formula, space group, system, theory, remark, result, experiment
FeTaSb, "F-43m, no. 216", in the VFeSb lattice, DFT (PBEsol), -, mean nearest-neighbour (NN) spacing 2.478 angstrom; avg. NN distance at the Ta site (4 neighbors) 2.478 angstrom, -
CdNiY2Mg, "Cmmm, no. 65", -, PET-OMat-S (machine-learned potential), -, volume 23 Å^3/atom, -
Sn2LaKO6, "Pmm2, no. 25", -, DFT (PBE), -, formation energy per atom -2.1 eV atom⁻¹, -
SnZrO4, "C2, no. 5", in the GeSnO4 lattice, DFT (PBEsol), -, theoretical E_g 2.7 eV, -
MnPt2Fe3, "P4/mmm, no. 123", -, PET-OMat-S (machine-learned potential), -, formation energy per atom -0.1 eV atom⁻¹, -
ZnCdO2, "P-4m2, no. 115", -, HSE06 hybrid DFT, -, theoretical E_g 1.4 eV, -
1T-hafnium diselenide, -, -3% (0001) biaxial strain, r²SCAN+rVV10, -, E_strained − E_unstrained 23.04 meV/atom; average in-plane stress (tensile positive) -5.051 GPa, -
rock-salt RbCl, Fm-3m, at 1.5 GPa, r2SCAN meta-GGA, -, lattice parameter a 6.451 angstrom; theoretical density 2.991 g/cm³; mean nearest-neighbour (NN) spacing 3.226 angstrom; minimum distance from Cl to its nearest neighbors 3.226 angstrom; maximum first-shell Cl–neighbour separation r_max 3.226 angstrom; volume strain ε_V -7.074 %, "RbCl (NaCl type, Fm-3m) at ambient pressure: a = 6.53 Å; RbCl (cubic, Fm-3m) at ambient pressure: density = 2.76 g/cm³ (298 K)"
Zn4CdSSe4, "Imm2, no. 44", -, r²SCAN+D3(BJ), without LO-TO splitting, top zone-centre optical mode 301 cm-1, -
Sn2FeNiSm, "I-4m2, no. 119", at 2 GPa, DFT (PBEsol), -, magnetization M 1.6 μ_B/atom, -
HfGeSi2O8, "P3m1, no. 156", -, HSE06@PBE, -, theoretical E_g 6.0 eV, -
Co6NbW, "P4/mmm, no. 123", +1.2% (001) biaxial strain, PET-MAD-S 1.6 (machine-learned potential), -, volume 12 Å^3/atom, -